Computed values

Q: What does PET-OMAD-S (machine-learned potential) give for YPt2Al3 [P6/mmm]?
A: The lowest zone-center optical phonon frequency (negative if imaginary) is 79.47 cm-1.